According to vdW-DF3-opt2, a neutral vacancy on the arsenic sublattice in Ga₄NP₂As in P3m1 (32-atom cell) has a density of states within about 0.4 eV of the Fermi energy of 0.108 states/eV per atom.
At the r²SCAN+rVV10 level, Zr₂WTiTe₈ in C2/m shows a density of states within about 0.4 eV of the Fermi energy of 0.541 states/eV per atom.
According to r²SCAN+rVV10, CrIr3 in P63/mmc has a density of states within about 0.4 eV of the Fermi energy of 0.710 states/eV per atom, a spin polarization around the Fermi energy of 37.88 % and a largest on-site spin moment of 1.917 μ_B.
At the HSEsol level, Mo substituting for Nb in Nb2GaC MAX phase in P63/mmc (1 in 16) shows a density of states within about 0.4 eV of the Fermi energy of 0.304 states/eV per atom.
According to GAM, barium at the strontium position in SrMgNiGa in R3m (1 in 8) has a density of states within about 0.4 eV of the Fermi energy of 0.685 states/eV per atom.
At the DFT (r2SCAN) level, a neutral Mn interstitial in MgMnSn4 in Fmmm (24-atom cell) shows a density of states within about 0.4 eV of the Fermi energy of 0.449 states/eV per atom, a spin polarization around the Fermi energy of -1.42 %, a net spin magnetic moment per cell of 3.617 μ_B and a largest on-site spin moment of 3.668 μ_B.
According to DFT (r2SCAN), Pd₃S in Cmcm has a density of states within about 0.4 eV of the Fermi energy of 0.497 states/eV per atom.
According to hybrid DFT (HSE06), Ta₂RuCo₂Ni₃ in Amm2 has a density of states within about 0.4 eV of the Fermi energy of 0.336 states/eV per atom, a spin polarization around the Fermi energy of 10.07 %, a largest on-site spin moment of 1.766 μ_B and an enthalpy of mixing ΔH_mix from the Cmmm end members Ta₂RuCo₅ and Ta₂RuNi₅ of -148.2 meV per atom.
According to DFT (r2SCAN), Ba₃Fe₂PbO₉ in P3̄m1 has a density of states within about 0.4 eV of the Fermi energy of 0.115 states/eV per atom and a largest on-site spin moment of 3.376 μ_B.
At the DFT-PBEsol level, a neutral vacancy on the aluminum sublattice (site 3 of 3) in MgLa₂Zn₃Al₄ in P4̄m2 (30-atom cell) shows a density of states within about 0.4 eV of the Fermi energy of 0.442 states/eV per atom.
According to hybrid DFT (HSE06), BaPdZn₂ in Cmcm has a density of states within about 0.4 eV of the Fermi energy of 0.410 states/eV per atom.
According to r²SCAN+rVV10+SOC, Nb₃GaC in Cmcm has a density of states within about 0.4 eV of the Fermi energy of 0.416 states/eV per atom.
According to DFT (r2SCAN), hafnium at the zirconium position (site 1 of 3) in Zr₅NbC₅ in C2/m (1 in 15) has a density of states within about 0.4 eV of the Fermi energy of 0.312 states/eV per atom.
At the MS-PBEl level, La₄Sb₃O₄ in C2 shows a density of states within about 0.4 eV of the Fermi energy of 0.170 states/eV per atom.
According to rev-vdW-DF2, WTa2Ru5 in Fmm2 has a density of states within about 0.4 eV of the Fermi energy of 0.871 states/eV per atom.
According to r²SCAN+rVV10, ruthenium at the platinum position (site 1 of 3) in tetragonal Pt₃Al in P4/mbm (1 in 24) has a density of states within about 0.4 eV of the Fermi energy of 0.576 states/eV per atom.
According to DFT (r2SCAN), gallium at the silicon position in Ti₃FeAl₃Si₂ in P31m (1 in 6) has a density of states within about 0.4 eV of the Fermi energy of 0.655 states/eV per atom.
According to optB86b-vdW, Fe4CoPt3 in C2/m has a density of states within about 0.4 eV of the Fermi energy of 0.955 states/eV per atom, a spin polarization around the Fermi energy of -48.66 % and a largest on-site spin moment of 2.847 μ_B.
At the DFT (r2SCAN) level, a neutral Co vacancy in RuCo2Cu in P4/mmm (32-atom cell) shows a density of states within about 0.4 eV of the Fermi energy of 0.569 states/eV per atom, a spin polarization around the Fermi energy of -23.48 %, a net spin magnetic moment per cell of 44.47 μ_B and a largest on-site spin moment of 2.159 μ_B.
At the rVV10 level, TiMo₃S₆Se₂ in Pmm2 shows a density of states within about 0.4 eV of the Fermi energy of 0.406 states/eV per atom.
At the DFT (r2SCAN) level, P substituting for N (site 6 of 6) in HfZr4NbN6 in P3m1 (1 in 18) shows a density of states within about 0.4 eV of the Fermi energy of 0.328 states/eV per atom.
At the HLE17 level, boron at the carbon position (next to 4 Nb) in ZrNb₂Si₂C₅ in P3m1 (1 in 20) shows a density of states within about 0.4 eV of the Fermi energy of 0.315 states/eV per atom.
At the hybrid DFT (HSE06) level, neutral antisite nickel on the chromium sublattice in CrNiP in P6̄2m (27-atom cell) shows a density of states within about 0.4 eV of the Fermi energy of 0.229 states/eV per atom, a spin polarization around the Fermi energy of -11.14 %, a net spin magnetic moment per cell of 23.66 μ_B and a largest on-site spin moment of 3.113 μ_B.
According to GAM, tin at the magnesium position in Mg₂Sc₂Ir₄B in I4/mmm (1 in 8) has a density of states within about 0.4 eV of the Fermi energy of 0.316 states/eV per atom.